Computed values

Within PBE+D3(BJ), PbZnSnS4 (R3m, No. 160) is found to have a mean density of states in a window of roughly ±0.2 eV centred on EF of 0.277 states/eV per atom.